First-principles data

r2SCAN+rVV10 gives Mn_6 on the Ru(0001) surface with θ_H = 1 ML in fcc hollows (most stable 3D or vertical isomer) a shortest Mn-Mn distance within the cluster of 2.38 Å, a shortest distance to a surface H atom of 1.95 Å, a net Bader charge on the cluster of 2.60 e, a net Hirshfeld spin moment on the cluster of 1.4 μB and an adhesion energy against the free cluster frozen in this shape (positive if bound) of 10.46 eV.
r2SCAN+rVV10 gives a 4-atom Mn cluster on bare NiAl(110) (lowest heaped or upright form) a shortest Mn-Mn distance within the cluster of 2.60 Å, a shortest distance to a surface Ni atom of 2.41 Å, a net Bader charge on the cluster of 0.91 e, a net Hirshfeld spin moment on the cluster of 0.5 μB and an adhesion energy against the free cluster frozen in this shape (positive if bound) of 7.17 eV.
r2SCAN+rVV10 gives a 6-atom Mn cluster on TiN(111), with a full layer of F in the places of the next N (lowest heaped or upright form) (remark: an idealized termination) a shortest Mn-Mn distance within the cluster of 2.59 Å, a shortest distance to a surface F atom of 2.09 Å, a net Bader charge on the cluster of 0.99 e, a net Hirshfeld spin moment on the cluster of 1.2 μB and an adhesion energy against the free cluster frozen in this shape (positive if bound) of 1.75 eV.